Simulation summary

[DFT (PBEsol)] GdNi2 in Fd-3m, neutral O interstitial, 24-atom cell (remark: doubtful): total spin moment ms of the cell = 56.3 Bohr magnetons
[SCAN+rVV10] tetragonal AgInS2, Ti_In center, site fraction 1/10: total spin moment ms of the cell = 0.961 Bohr magnetons, max. atomic spin moment ms = 0.742 Bohr magnetons
[r2SCAN meta-GGA] Cs4In2SeCl9 in I4/mmm, middle dopant–dopant configuration: total spin moment ms of the cell = 2 Bohr magnetons, max. atomic spin moment ms = 0.596 Bohr magnetons, pairwise interaction energy ΔE_int (positive = repulsive) = -0.162 eV
[mBJ] Ba2CaS3 in P-3m1, Sb_S center (next to 3 Ba and 3 Ca), site fraction 1/12: total spin moment ms of the cell = 1 Bohr magnetons, max. atomic spin moment ms = 0.304 Bohr magnetons
[HISS] La2Cu9Mn3P7 in P-6, Te_P center (next to 3 Cu and 6 Mn), site fraction 1/14 (remark: not the ground state): total spin moment ms of the cell = 29.13 Bohr magnetons, max. atomic spin moment ms = 4.413 Bohr magnetons
[r2SCAN meta-GGA] thiospinel Sc2MnS4, neutral Sc_Mn center, calculated in a cell of 28 atoms (remark: not the ground state; doubtful: the moment doesn't fit the electron count, so bands are partly filled on this k-mesh): total spin moment ms of the cell = 14.56 Bohr magnetons, max. atomic spin moment ms = 4.337 Bohr magnetons
[PBEsol+D3(BJ)] NaLi2Sb in Fm-3m, neutral V_Sb center, calculated in a cell of 32 atoms (remark: doubtful: the moment doesn't fit the electron count, so bands are partly filled on this k-mesh): total spin moment ms of the cell = 0.556 Bohr magnetons, max. atomic spin moment ms = 0.042 Bohr magnetons
[BLYP] rutile TiO2, Br_O center, with 3.12% bromine (remark: doubtful: the moment doesn't fit the electron count, so bands are partly filled on this k-mesh): total spin moment ms of the cell = 0.805 Bohr magnetons, max. atomic spin moment ms = 0.120 Bohr magnetons
[DFT (PBEsol)] GdNbO4 in C2/c, Ir substituting for Nb, 1 in 4 (remark: doubtful): total spin moment ms of the cell = 30 Bohr magnetons
[AM05] BaSrMnO4 in I4mm, Pb_Sr center, site fraction 1/4: total spin moment ms of the cell = 0.000 Bohr magnetons, max. atomic spin moment ms = 2.551 Bohr magnetons
[SCAN] Ca3AsP2 in P-62m, Ga substituting for As, 1 in 6: total spin moment ms of the cell = 2 Bohr magnetons, max. atomic spin moment ms = 0.348 Bohr magnetons
[optB88-vdW] HfV2O7 in Pa-3, Ge_O center (next to 2 V), site fraction 1/28: total spin moment ms of the cell = 2.001 Bohr magnetons
[r2SCAN+D3(BJ)] La6IrO12 in R-3, neutral V_La center, calculated in a cell of 38 atoms: total spin moment ms of the cell = 3 Bohr magnetons, max. atomic spin moment ms = 0.818 Bohr magnetons
[HSE06 hybrid DFT] tetragonal SrHfO3, Bi_Hf center, site fraction 1/8 (remark: doubtful): total spin moment ms of the cell = 0.500 Bohr magnetons, max. atomic spin moment ms = 0.094 Bohr magnetons
[r2SCAN+D3(BJ)-ATM] RbAuI4O12 in C2, neutral V_I center (site 2 of 2), calculated in a cell of 36 atoms (remark: doubtful: the cell isn't fully relaxed): total spin moment ms of the cell = 1 Bohr magnetons, max. atomic spin moment ms = 0.320 Bohr magnetons
[rev-vdW-DF2] tetragonal BiOBr in P4/nmm, neutral V_Br center, calculated in a cell of 24 atoms (remark: doubtful: the moment doesn't fit the electron count, so bands are partly filled on this k-mesh): total spin moment ms of the cell = 0.629 Bohr magnetons, max. atomic spin moment ms = 0.044 Bohr magnetons
[TASK] rhombohedral graphite (C), P_C center, site fraction 1/50 (remark: doubtful): total spin moment ms of the cell = 0.474 Bohr magnetons, max. atomic spin moment ms = 0.063 Bohr magnetons
[DFT (PBEsol)] HfAt4 in P-1, neutral At vacancy (1-fold site), 30-atom cell: total spin moment ms of the cell = 1 Bohr magnetons, max. atomic spin moment ms = 0.522 Bohr magnetons
[DFT (PBEsol)] CsK2Br3 in P-3m1, neutral V_Cs center, calculated in a cell of 24 atoms: total spin moment ms of the cell = 0.934 Bohr magnetons, max. atomic spin moment ms = 0.102 Bohr magnetons
[r2SCAN meta-GGA] NiF2 in Cmmm, Cu_Ni center, site fraction 1/8: total spin moment ms of the cell = 1 Bohr magnetons, max. atomic spin moment ms = 1.740 Bohr magnetons
[HISS] Ta4N5 in I4/m, Fe_Ta center, site fraction 1/16: total spin moment ms of the cell = 3.736 Bohr magnetons, max. atomic spin moment ms = 3.461 Bohr magnetons
[r2SCAN+D3(BJ)-ATM] In4Se3S in Pmm2, Ge_In center (site 4 of 4), site fraction 1/16 (remark: doubtful: the moment doesn't fit the electron count, so bands are partly filled on this k-mesh): total spin moment ms of the cell = 0.558 Bohr magnetons, max. atomic spin moment ms = 0.086 Bohr magnetons
[HSE06 hybrid DFT] CsNa5Bi2 in P3m1, neutral Na_Bi center (11-fold site), calculated in a cell of 32 atoms: total spin moment ms of the cell = 0.000 Bohr magnetons, max. atomic spin moment ms = 0.001 Bohr magnetons
[DFT (PBEsol)] In2Al3N5 in R3m, neutral V_N center (site 4 of 5), calculated in a cell of 40 atoms (remark: doubtful): total spin moment ms of the cell = 0.499 Bohr magnetons, max. atomic spin moment ms = 0.021 Bohr magnetons